Simulation summary

crystal, space group, system, functional, remark, result
4H-SiC, P63mc, "F on C's site, 4H polytype, hexagonal (h) C site, neutral, 1 unpaired electron, F relaxed off the site, averaged over directions", HSE06 (partly with r2SCAN force constants) + T-matrix and Boltzmann transport, "the same calculation in r2SCAN missed its lab check; leaves out scattering by the defect's spin or reorientation; may not be converged in the phonon mesh; rough, as it's largely extrapolated to long waves; from a small supercell, whose images affect the defect strongly; rough, as a distortion around the defect is nearly unstable", lattice thermal conductivity at 300 K for a defect concentration of 1 × 10²¹ cm⁻³ 58.2 W/m·K
magnesia, "Fm3̄m, #225", "point defect P_O, charge -1, no free-carrier scattering, 1e20 defects/cm³", PBEsol (partly with r2SCAN force constants) + T-matrix and Boltzmann transport, the same calculation in r2SCAN missed its lab check on dopants that give free carriers; the defect's scattering is probably a little low, phonon thermal conductivity at 300 K with defect-induced force-constant changes but no mass difference 37.8 W/m·K
corundum (aluminum oxide), -, "point defect Ni_Al, charge -1, 2 unpaired electrons, no free-carrier scattering, 1e20 defects/cm³, averaged over directions", PBEsol (partly with r2SCAN force constants) + T-matrix and Boltzmann transport, the same calculation in r2SCAN missed its lab check on dopants that give free carriers; leaves out scattering by the defect's spin or reorientation, lattice thermal conductivity κ_L at 300 K in the mass-only approximation for defect scattering 33.3 W/m·K
indium gallium zinc oxide, "R3m, #160", "point defect Ge_In, ordered model, charge +1, no free-carrier scattering, 1e20 defects/cm³", HSE06 (partly with r2SCAN force constants) + T-matrix and Boltzmann transport, "the same calculation in r2SCAN missed its lab check on dopants that give free carriers; the defect's scattering is probably a little low; the real, disordered material conducts heat much less well", lattice thermal conductivity perpendicular to the c axis at 300 K 25.9 W/m·K; lattice contribution to the thermal conductivity in the c direction at 300 K 18.6 W/m·K